Simulation summary

crystal, space group, functional, remark, energy of mixing from FeCo2Pd3 and FeCo2Pt3 in the P3m1 structure [meV/atom]
Pt5PdCo4Fe2, Cm, PBEsol, doubtful: the cell and its end members may not have kept one structure, -7.778